DFT results

## Sc2Zr3C4 (C2/m, No. 12), Ta(Zr) defect (6-fold site), sublattice concentration 1/9
PET-OMat-S (machine-learned potential) results
substitutional energy: -0.1 eV

## LaYNi4Sn2 (P-6m2, No. 187), Cu(Ni) defect (next to 1 La, 4 Ni, 3 Sn and 3 Y), sublattice concentration 1/16
MACE-MPA-0 (machine-learned potential) results
substitutional energy: 0.1 eV

## Mo
hybrid DFT (HSE06) results
density of electronic states g(E) within roughly 0.4 eV on either side of the Fermi level: 0.477 states/eV per atom

## BaTiF6, (11-20) film, about 7 Å thick, with Br for the outermost F
DFT (r2SCAN) results
ionization potential: 7.6 eV